Computed values

## Al6As5Sb in Pmm2, neutral Sb interstitial, 48-atom cell, from the pure elements
r2SCAN+rVV10 results
formation energy: 4.3 eV

## ordered Sn0.5Si3Ge2.5C in P1, triclinic, neutral Si monovacancy (site 2 of 6), 28-atom cell, μ_i = μ_i(pure element)
PBEsol results
remark: doubtful: a label or description may not fit the structure that was computed
formation energy: 0.9 eV

## Zn2Lu in Imma, orthorhombic
PBEsol results
formation energy: -0.4 eV/atom

## CuGePS in R3m, rhombohedral, (11-20)-oriented surface, t_film = 9.3 Å
r2SCAN+rVV10+SOC results
ionization energy: 5.1 eV